{"compound": "InIrP₄Si₃", "space_group": "No. 1", "system": "(110) surface plane", "method": "DFT (r2SCAN)", "remark": "may be polar", "surface energy σ [J m-2]": 1.31}
{"compound": "O₁₂Rb₂Ta₂TeW", "space_group": "No. 12", "system": "(103̄) surface plane", "method": "DFT (r2SCAN)", "remark": "perhaps lowered by a distortion", "surface energy σ [J m-2]": 0.86}